First-principles data

Within GGA-PBE, CoAu3 (space group Pm-3m) (remark: not the ground state) is found to have a DOS within ~0.2 eV of EF of 1.084 states/eV per atom, an average electron speed at the Fermi level of 2.685 10⁵ m/s, a spin polarization ratio near the Fermi energy of -70.99 % and a largest atomic spin magnetic moment of 1.783 Bohr magnetons.

Within PBE+D3(BJ), CuSnO2 (space group P4mm) (-2% uniaxial strain along [100]) is found to have a DOS within ~0.2 eV of EF of 0.417 states/eV per atom, an average electron speed at the Fermi level of 3.481 10⁵ m/s and a tension-positive uniaxial stress of -2.663 GPa.

Within DFT-LDA, In4N2PSb (space group Cm) (+2% biaxial strain in the (001) plane, other dimensions held) is found to have a DOS within ~0.2 eV of EF of 0.222 states/eV per atom, an E(ε) − E(0) of 8.623 meV per atom and a mean in-plane stress σ∥ (positive = tensile) of 3.063 GPa.

CuCo2Ni (space group I4/mmm) was studied in GGA-PBE, where its DOS within ~0.2 eV of EF equals 1.188 states/eV per atom, its average electron speed at the Fermi level equals 2.643 10⁵ m/s, its spin polarization ratio near the Fermi energy equals -72.67 %, its largest atomic spin magnetic moment equals 1.696 Bohr magnetons, its isotropically averaged Drude plasma energy equals 6.099 eV and its intraband plasma energy for polarisation parallel to the basal plane equals 6.114 eV.

Na2BaNCl (space group P4/mmm) was studied in GGA-PBEsol, where its DOS within ~0.2 eV of EF equals 0.289 states/eV per atom, its Hill shear modulus equals 20.78 GPa, its Young's modulus E in the Hill approximation equals 51.01 GPa, its elastic constant C11 equals 65.95 GPa, its elastic constant C12 equals 15.30 GPa and its elastic constant C13 equals 11.52 GPa.

Within GGA-PBE, PtPd3Si4 (space group Pm) (+3.6% biaxial strain in the (010) plane, other dimensions held) is found to have a DOS within ~0.2 eV of EF of 0.299 states/eV per atom, an E(ε) − E(0) of 37.67 meV per atom and a mean in-plane stress σ∥ (positive = tensile) of 10.01 GPa.

Within GGA-PBE, V2Se5 (space group I4/mmm) (at 6 GPa) (remark: doubtful: the k-mesh, or the interpolation on it, may be too coarse) is found to have a DOS within ~0.2 eV of EF of 0.685 states/eV per atom.

Within GGA-PBE, NiMn (space group R-3m) (+3% biaxial strain in the (0001) plane, other dimensions held) is found to have a DOS within ~0.2 eV of EF of 1.731 states/eV per atom and an average electron speed at the Fermi level of 2.682 10⁵ m/s.

Within GGA-PBE, MoReSe4 (space group P-6m2) is found to have a DOS within ~0.2 eV of EF of 0.543 states/eV per atom.

ordered NbW0.5Mo0.5 (space group Pmm2) (at 16 GPa) was studied in RPBE, where its DOS within ~0.2 eV of EF equals 0.556 states/eV per atom.

Within GGA-PBE, PbHg3SeTe3 (space group P4/mmm) (at 4.5 GPa) (remark: doubtful) is found to have a DOS within ~0.2 eV of EF of 0.380 states/eV per atom.

Within GGA-PBE, L12 PtNi3 is found to have a DOS within ~0.2 eV of EF of 1.576 states/eV per atom, a spin polarization ratio near the Fermi energy of -70.34 % and a largest atomic spin magnetic moment of 0.726 Bohr magnetons.